Simulation summary

Task: estimate the r2SCAN+rVV10 result for YbKSe2 (No. 166).
Answer: magnetization M 0.0 μ_B/atom

Task: estimate the r2SCAN+rVV10 result for AmCoCsS3 (No. 63).
Answer: magnetization M 0.0 μ_B/atom

Q: What does r2SCAN give for Ga3Co2Zr (No. 191)?
A: The magnetization M is 0.0 μ_B/atom.

Q: What does r2SCAN give for Au5MnSb (No. 123)?
A: The magnetization M is 0.0 μ_B/atom.

Task: estimate the r2SCAN result for NbZnSr2O6 (No. 14).
Answer: magnetization M 0.1 μ_B/atom

Q: What does r2SCAN give for SnIn2La2 (No. 63)?
A: The magnetization M is 0.1 μ_B/atom.

Task: estimate the r2SCAN result for AlPtMn (No. 194).
Answer: magnetization M 1.3 μ_B/atom

Task: estimate the r2SCAN+U result for Li2CoGeO4 (Pc).
Answer: magnetization M 0.0 μ_B/atom

Task: estimate the r2SCAN result for Co2Gd3Ge4 (No. 12).
Answer: magnetization M 0.0 μ_B/atom

Task: estimate the r2SCAN result for ScZr4Cu (P4/mmm).
Answer: magnetization M 0.0 μ_B/atom

Task: estimate the r2SCAN result for GdNiGeSi (Cmcm).
Answer: magnetization M 0.0 μ_B/atom

Task: estimate the r2SCAN result for Ru4Hf3Sb (No. 166).
Answer: magnetization M 0.1 μ_B/atom

Task: estimate the r2SCAN+rVV10 result for NpTl2NaCl6 (No. 12).
Answer: magnetization M 0.0 μ_B/atom

Task: estimate the r2SCAN+rVV10 result for Gd3Te2Se2 (No. 12).
Answer: magnetization M 0.0 μ_B/atom

Task: estimate the r2SCAN+U result for Pu2OCl3 (No. 12).
Answer: magnetization M 0.0 μ_B/atom

Task: estimate the r2SCAN+U result for MnBiSbO6 (No. 163).
Answer: magnetization M 0.0 μ_B/atom

Task: estimate the r2SCAN+U result for CrSnS2O8 (No. 12).
Answer: magnetization M 0.0 μ_B/atom

Task: estimate the r2SCAN+rVV10 result for UTl3Se4 (No. 13).
Answer: magnetization M 0.0 μ_B/atom

Task: estimate the r2SCAN+U result for NiMn2SnO6 (P1).
Answer: magnetization M 0.6 μ_B/atom

Task: estimate the r2SCAN result for Ti4VSiSb2 (I4/mcm).
Answer: magnetization M 0.0 μ_B/atom

Q: What does r2SCAN+U+rVV10 give for CsTlFeBr4 (P21/m)?
A: The magnetization M is 0.0 μ_B/atom.

Q: What does r2SCAN+U give for Fe3Mn3BaO11 (No. 63)?
A: The magnetization M is 0.3 μ_B/atom.

Q: What does r2SCAN+rVV10 give for Pu3TlK4Se8 (No. 166)?
A: The magnetization M is 0.9 μ_B/atom.

Q: What does r2SCAN give for Sc6InGa2 (Immm)?
A: The magnetization M is 0.0 μ_B/atom.